First-principles data

Compound  Symmetry  System  Functional  Remark  Isotropic hyperfine coupling constant of ¹⁷⁷Hf [MHz]  ¹⁷⁷Hf anisotropic hyperfine parameter b (A∥ = a + 2b) [MHz]
monoclinic HfO2  -  defect pair of interstitial O and a substitutional Ti impurity at the Hf site, charge -1, spin 1/2, about C1 symmetry, nucleus: Hf with 7 O at 2.05 to 2.25 Å, 3.16 Å from the atom with the most spin  HSE06  this charge is never the stable one; the isotropic part lacks core polarization  -10.7  -0.40
HfZrO4  Pc  W on Hf's site next to a vacancy of Hf, polar orthorhombic phase, Hf and Zr in alternate (001) planes, charge -3, spin 1/2, about C1 symmetry, nucleus: Hf with 7 O at 2.07 to 2.21 Å, 3.75 Å from the atom with the most spin  PBEsol on HSE06 geometries  hardly checked against measurements for such a metal; the isotropic part lacks core polarization  2.21  0.30